DFT results

At the r2SCAN level, Ca2ZrO2 (P4/nmm) shows a heat of formation of -2.5 eV per atom. At the HSE06 level, CdO8Re2 (Pa-3) (carriers: electrons) shows a HSE06 conduction-band effective mass in the light-mass direction of 5.56 m0, a me* (HSE06, heaviest direction) of 5.56 m0, an assured electron density-of-states effective mass (HSE06) of 4.07 m0, a HSE06 conduction-band complexity factor of 0.8, an assured Fermi surface complexity factor for electrons from HSE06 of 0.8 and a minimum vertical separation between the two lowest conduction bands near the CBM (HSE06) of 0.00 eV. At the HSE06 level, BiGaO4 (Cmmm) shows a calculated band-gap energy of 1.1 eV. According to PBEsol, the (210) surface of Mo3Ir (Pm-3n) has a specific surface energy of 3.1 J/m². At the r²SCAN+rVV10 level, F18Nb3Ni (R-3) (remark: the magnetic order is undecided) shows a max. atomic moment of 2.20 Bohr magnetons, a μ0M of 0.12 T and an energy advantage of parallel spin alignment over the best alternative arrangement of 0.0 meV per magnetic atom. At the r2SCAN level, Al2O6Te (P321) shows a net spin moment of 0.0 μ_B/atom. According to r²SCAN+rVV10, AcCu3 (R-3m) has an incompressibility of 80 GPa. According to HSE06, CoO3Sc (Ibca) has a calculated band-gap energy of 2.7 eV. According to DD-r²SCANH with spin-orbit coupling, β-K2SO4-type Ba2O4Si has a smallest vertical gap relative to the band gap Eg, both from DD-r2SCANH of 0.00 eV. According to r²SCAN+rVV10, with faces that a learned potential relaxed and DFT didn't, Hf2Be2PbTe2 (Cmmm) has a formation energy of a 5 nm nanoparticle from MLIP-relaxed slabs (no DFT relaxation) of -0.339 eV per atom. At the DD-RSH-CAM level, SrBON (R3c) shows a calculated DD-RSH-CAM band gap of 5.91 eV. At the r2SCAN level, Au2C2V2W (P63/mmc) shows a G of 85 GPa and an elastic modulus (E) of 225 GPa. At the HSE06 level, Cu2Ga2MoO16W3 (P1) shows a heat of formation of -1.8 eV per atom. At the RPBE level, the (100) Cu5Mg9Ni4Sb9 surface (I-4m2) shows a H adsorption energy (RPBE) of -0.35 eV. At the r²SCAN+rVV10 level, CdCsDyS3 (Cmcm) shows a heat of formation of -1.7 eV per atom. At the HSE06 level, Ac2Pd2O7 (Fd-3m) shows a calculated direct band gap of 2.19 eV and a calculated E_gap with SO coupling of 1.76 eV.